First-principles data

When ZnMn2(PO4)2·H2O in P21/c, monoclinic is calculated with r²SCAN+U, the electron DOS effective mass is 0.48 m₀, the conduction band effective density of states Nc at room temperature is 8.4e+18 cm^-3, the energy separation to the next conduction band of the same spin is 1.23 eV, the hole effective mass is 31 m₀, the mdh* is 15 m₀ and the effective density of states for holes at room temperature is 1.5e+21 cm^-3. We ran r²SCAN+rVV10 on C5H6N6 in P2/c, monoclinic and found that its electron DOS effective mass is 4.8 m₀, its conduction band effective density of states Nc at room temperature is 2.7e+20 cm^-3, its energy difference between the first and second conduction bands is 0.00 eV, its hole effective mass is 10 m₀, its mdh* is 8.4 m₀ and its effective density of states for holes at room temperature is 6.1e+20 cm^-3. We ran r²SCAN on LiAc2HS3 in Immm, orthorhombic and found that its electron DOS effective mass is 0.82 m₀, its conduction band effective density of states Nc at room temperature is 1.8e+19 cm^-3, its energy difference between the first and second conduction bands is 0.80 eV, its hole effective mass is 0.63 m₀, its mdh* is 1.7 m₀ and its effective density of states for holes at room temperature is 5.5e+19 cm^-3. We ran r²SCAN on Rb3BaPu2O9 in Cm, monoclinic and found that its electron DOS effective mass is 6.4 m₀, its conduction band effective density of states Nc at room temperature is 4.1e+20 cm^-3, its energy separation to the next conduction band of the same spin is 0.06 eV, its hole effective mass is 25 m₀, its mdh* is 15 m₀ and its effective density of states for holes at room temperature is 1.4e+21 cm^-3. When Li2SeO4·H2O in P21, monoclinic is calculated with r²SCAN, the electron DOS effective mass is 0.71 m₀, the conduction band effective density of states Nc at room temperature is 1.5e+19 cm^-3, the energy difference between the first and second conduction bands is 0.97 eV, the hole effective mass is 23 m₀, the mdh* is 22 m₀ and the effective density of states for holes at room temperature is 2.7e+21 cm^-3. When YPuO4 in P4/mmm is calculated with r²SCAN, the electron DOS effective mass is 1.2 m₀, the conduction band effective density of states Nc at room temperature is 3.1e+19 cm^-3, the energy separation to the next conduction band of the same spin is 0.09 eV, the separation between the spin-up and spin-down conduction band minima is 1.11 eV, the hole effective mass is 3.1 m₀ and the mdh* is 3.7 m₀. When C13SbN2H11Br2 in Cm, monoclinic is calculated with r²SCAN+rVV10, the electron DOS effective mass is 6.2 m₀, the conduction band effective density of states Nc at room temperature is 3.9e+20 cm^-3, the energy difference between the first and second conduction bands is 0.17 eV, the hole effective mass is 7.3 m₀, the mdh* is 6.3 m₀ and the effective density of states for holes at room temperature is 4e+20 cm^-3. When LaAgMgFeO6 in Pc is calculated with r²SCAN+U, the electron DOS effective mass is 1.9 m₀, the conduction band effective density of states Nc at room temperature is 6.6e+19 cm^-3, the energy separation to the next conduction band of the same spin is 0.07 eV, the hole effective mass is 6.4 m₀, the mdh* is 5.6 m₀ and the effective density of states for holes at room temperature is 3.3e+20 cm^-3. When NaPbSI in R3m, rhombohedral is calculated with r²SCAN+rVV10, the electron DOS effective mass is 1.7 m₀, the conduction band effective density of states Nc at room temperature is 5.8e+19 cm^-3, the energy difference between the first and second conduction bands is 1.41 eV, the hole effective mass is 1.2 m₀, the mdh* is 3.4 m₀ and the effective density of states for holes at room temperature is 1.6e+20 cm^-3. When Co4TeO8 in P-1, triclinic is calculated with r²SCAN+U, the electron DOS effective mass is 2.8 m₀, the conduction band effective density of states Nc at room temperature is 1.2e+20 cm^-3, the energy separation to the next conduction band of the same spin is 0.03 eV, the separation between the spin-up and spin-down conduction band minima is 0.26 eV, the hole effective mass is 2.8 m₀ and the mdh* is 2.5 m₀. When Sr2MnAs2 in Cmc21 is calculated with r²SCAN+rVV10, the electron DOS effective mass is 0.63 m₀, the conduction band effective density of states Nc at room temperature is 1.3e+19 cm^-3, the energy separation to the next conduction band of the same spin is 0.25 eV, the hole effective mass is 1.9 m₀, the mdh* is 2.1 m₀ and the effective density of states for holes at room temperature is 7.7e+19 cm^-3. We ran r²SCAN on Na2TcH9 in P-62m, hexagonal and found that its electron DOS effective mass is 6.3 m₀, its conduction band effective density of states Nc at room temperature is 4e+20 cm^-3, its energy difference between the first and second conduction bands is 0.12 eV, its hole effective mass is 3.7 m₀, its mdh* is 4.5 m₀ and its effective density of states for holes at room temperature is 2.4e+20 cm^-3. When K2YAcTe4 in P2/m, monoclinic is calculated with r²SCAN+rVV10, the electron DOS effective mass is 0.79 m₀, the conduction band effective density of states Nc at room temperature is 1.8e+19 cm^-3, the energy difference between the first and second conduction bands is 0.07 eV, the hole effective mass is 0.69 m₀, the mdh* is 0.97 m₀ and the effective density of states for holes at room temperature is 2.4e+19 cm^-3. When Rb2B4O5(OH)4·H2O in P-1 is calculated with r²SCAN, the electron DOS effective mass is 0.58 m₀, the conduction band effective density of states Nc at room temperature is 1.1e+19 cm^-3, the energy difference between the first and second conduction bands is 1.64 eV, the hole effective mass is 31 m₀, the mdh* is 13 m₀ and the effective density of states for holes at room temperature is 1.2e+21 cm^-3. We ran r²SCAN on CuMg2Nb2O8 in C2/c and found that its electron DOS effective mass is 2.2 m₀, its conduction band effective density of states Nc at room temperature is 8.4e+19 cm^-3, its energy separation to the next conduction band of the same spin is 0.09 eV, its separation between the spin-up and spin-down conduction band minima is 2.20 eV, its hole effective mass is 13 m₀ and its mdh* is 7.4 m₀. We ran r²SCAN on Bi6TcO12 in P-1, triclinic and found that its electron DOS effective mass is 3.4 m₀, its conduction band effective density of states Nc at room temperature is 1.6e+20 cm^-3, its energy separation to the next conduction band of the same spin is 0.10 eV, its hole effective mass is 4.8 m₀, its mdh* is 10 m₀ and its effective density of states for holes at room temperature is 8.3e+20 cm^-3. We ran r²SCAN+rVV10 on ordered Cs0.5Rb0.5SeH in Pm, monoclinic and found that its electron DOS effective mass is 0.38 m₀, its conduction band effective density of states Nc at room temperature is 5.8e+18 cm^-3, its energy difference between the first and second conduction bands is 0.30 eV, its hole effective mass is 1.5 m₀, its mdh* is 1.9 m₀ and its effective density of states for holes at room temperature is 6.6e+19 cm^-3. We ran r²SCAN+U on Ca2TaWO6 in P21/c, monoclinic and found that its electron DOS effective mass is 3.9 m₀, its conduction band effective density of states Nc at room temperature is 1.9e+20 cm^-3, its energy separation to the next conduction band of the same spin is 0.00 eV, its hole effective mass is 8.0 m₀, its mdh* is 12 m₀ and its effective density of states for holes at room temperature is 1e+21 cm^-3. When Rb3Ge2Br5Cl2 in I4/mmm, tetragonal is calculated with r²SCAN+rVV10, the electron DOS effective mass is 0.87 m₀, the conduction band effective density of states Nc at room temperature is 2e+19 cm^-3, the energy difference between the first and second conduction bands is 0.00 eV, the hole effective mass is 0.13 m₀, the mdh* is 0.40 m₀ and the effective density of states for holes at room temperature is 6.4e+18 cm^-3. We ran r²SCAN+rVV10 on C17H12F3NO2 in P-1, triclinic and found that its electron DOS effective mass is 6.3 m₀, its conduction band effective density of states Nc at room temperature is 4e+20 cm^-3, its energy difference between the first and second conduction bands is 0.00 eV, its hole effective mass is 5.8 m₀, its mdh* is 7.6 m₀ and its effective density of states for holes at room temperature is 5.3e+20 cm^-3. When Gd2V2O7 in P-1, triclinic is calculated with r²SCAN+U, the electron DOS effective mass is 6.3 m₀, the conduction band effective density of states Nc at room temperature is 4e+20 cm^-3, the energy separation to the next conduction band of the same spin is 0.00 eV, the separation between the spin-up and spin-down conduction band minima is 0.63 eV, the hole effective mass is 8.6 m₀ and the mdh* is 6.9 m₀. We ran r²SCAN+rVV10 on C24H42As2Cl2Pd in P-1, triclinic and found that its electron DOS effective mass is 7.7 m₀, its conduction band effective density of states Nc at room temperature is 5.4e+20 cm^-3, its energy difference between the first and second conduction bands is 1.48 eV, its mdh* is 13 m₀, its effective density of states for holes at room temperature is 1.2e+21 cm^-3 and its VB1–VB2 splitting is 0.08 eV. We ran r²SCAN on Na2PtH6 in Fm-3m and found that its electron DOS effective mass is 0.89 m₀, its conduction band effective density of states Nc at room temperature is 2.1e+19 cm^-3, its energy difference between the first and second conduction bands is 3.68 eV, its hole effective mass is 1.2 m₀, its mdh* is 9.1 m₀ and its effective density of states for holes at room temperature is 6.9e+20 cm^-3. We ran r²SCAN on PrCdAsO in P4/nmm, tetragonal and found that its electron DOS effective mass is 0.48 m₀, its conduction band effective density of states Nc at room temperature is 8.3e+18 cm^-3, its energy difference between the first and second conduction bands is 0.04 eV, its hole effective mass is 0.47 m₀, its mdh* is 1.9 m₀ and its effective density of states for holes at room temperature is 6.4e+19 cm^-3. We ran r²SCAN+rVV10 on Sc3SI4Br3 in P3m1, trigonal and found that its electron DOS effective mass is 5.6 m₀, its conduction band effective density of states Nc at room temperature is 3.3e+20 cm^-3, its energy difference between the first and second conduction bands is 0.00 eV, its hole effective mass is 1.5 m₀, its mdh* is 2.9 m₀ and its effective density of states for holes at room temperature is 1.2e+20 cm^-3. We ran r²SCAN on PmDyO2Se in P21/m and found that its electron DOS effective mass is 1.2 m₀, its conduction band effective density of states Nc at room temperature is 3.1e+19 cm^-3, its energy difference between the first and second conduction bands is 0.00 eV, its hole effective mass is 0.88 m₀, its mdh* is 2.2 m₀ and its effective density of states for holes at room temperature is 8.2e+19 cm^-3. When K2AgCl4 in P4/mmm is calculated with r²SCAN+rVV10, the electron DOS effective mass is 15 m₀, the conduction band effective density of states Nc at room temperature is 1.4e+21 cm^-3, the energy separation to the next conduction band of the same spin is 3.07 eV, the hole effective mass is 4.3 m₀, the mdh* is 10 m₀ and the effective density of states for holes at room temperature is 8.5e+20 cm^-3. We ran r²SCAN+rVV10 on C8H3Cl2CuNO4 in P21/c, monoclinic and found that its electron DOS effective mass is 22 m₀, its conduction band effective density of states Nc at room temperature is 2.7e+21 cm^-3, its energy separation to the next conduction band of the same spin is 0.00 eV, its hole effective mass is 6.2 m₀, its mdh* is 4.8 m₀ and its effective density of states for holes at room temperature is 2.6e+20 cm^-3. When Rb2NpO4(O2) in Immm is calculated with r²SCAN, the electron DOS effective mass is 30 m₀, the conduction band effective density of states Nc at room temperature is 4.1e+21 cm^-3, the energy separation to the next conduction band of the same spin is 0.63 eV, the hole effective mass is 20 m₀, the mdh* is 14 m₀ and the effective density of states for holes at room temperature is 1.3e+21 cm^-3. We ran r²SCAN on K2SnF6 (potassium hexafluorostannate) in P42/mnm, tetragonal and found that its electron DOS effective mass is 0.73 m₀, its conduction band effective density of states Nc at room temperature is 1.6e+19 cm^-3, its energy difference between the first and second conduction bands is 0.74 eV, its hole effective mass is 27 m₀, its mdh* is 15 m₀ and its effective density of states for holes at room temperature is 1.5e+21 cm^-3. We ran r²SCAN on Li3BiO3 in P-1 and found that its electron DOS effective mass is 2.4 m₀, its conduction band effective density of states Nc at room temperature is 9.2e+19 cm^-3, its energy difference between the first and second conduction bands is 0.56 eV, its hole effective mass is 3.7 m₀, its mdh* is 4.3 m₀ and its effective density of states for holes at room temperature is 2.3e+20 cm^-3. We ran r²SCAN on Sr7Re4O19 in C2/m, monoclinic and found that its electron DOS effective mass is 5.8 m₀, its conduction band effective density of states Nc at room temperature is 3.5e+20 cm^-3, its energy separation to the next conduction band of the same spin is 0.00 eV, its hole effective mass is 3.6 m₀, its mdh* is 3.3 m₀ and its effective density of states for holes at room temperature is 1.5e+20 cm^-3.